DFT results

We ran GGA-PBE on PdAu (space group R-3m, no. 166) (remark: doubtful) and found that its DOS near EF (about ±0.2 eV) is 0.630 states/eV per atom.